Computed values

[optB88-vdW//rev-vdW-DF2] conversion of adsorbed Mo((CH₃)₃CN)2(N(CH₃)₂)2 into Mo(CH₃C(CH₂)(CH₃)N)((CH₃)₃CN)(N(CH₃)₂)2* plus adsorbed H on Mo(321), NH precoverage 9.0 nm⁻², in-plane cell area 1.67 nm² (remark: the same calculation in rev-vdW-DF2 missed its lab check on clean surfaces' barriers; the barrier may be far too high, as the path may not begin at the reactant's lowest pose; the search may have missed a lower arrangement of the layer; the clean surface was searched harder than the layer; it binds differently on the clean surface): change in transition-state energy from the clean surface, with both energies relative to the gas = 3.96 eV
[r²SCAN+rVV10//rev-vdW-DF2] step RuCl₄* + Zn* → RuCl₃* + ZnCl* on Ru(0001) with a preadsorbed Zn coverage of 15.7 nm⁻², in-plane cell area 1.02 nm² (remark: the same calculation in rev-vdW-DF2 missed its lab check on clean surfaces' barriers; the path's real top is probably higher; the clean surface's value is doubtful; the barrier may be too low, as DFT didn't follow the whole path; only an estimate, as no saddle converged): change in transition-state energy from the clean surface, with both energies relative to the gas = 2.85 eV